Computed values

Formula	Space group	System	Functional	Volume [Å³ per atom]
Al$_{2}$In$_{2}$AsBi$_{3}$	Pmm2	-	SevenNet-l3i5 (machine-learned potential)	34.4
Y$_{2}$C$_{3}$N$_{6}$	C2/m	-4.5% (001) biaxial strain	DFT (LDA)	11.2